{"compound": "wurtzite GaN", "space_group": "P63mc", "system": "F on N's site next to In on Ga's site, charge +1, spin 1/2, about Cs symmetry, nucleus: Ga with 3 N at 1.90 to 1.91 Å and 1 F at 2.10 Å, 3.33 Å from the atom with the most spin, mean of 2 alike", "method": "HSE06 hybrid DFT", "remark": "this charge is never the stable one; the isotropic part lacks core polarization", "gallium-69 hyperfine parameter along the principal axis of weakest coupling [MHz]": 31.9, "middle principal value of A(⁶⁹Ga) by magnitude [MHz]": 32.6, "principal value of A(⁶⁹Ga) with the greatest magnitude [MHz]": 64.6}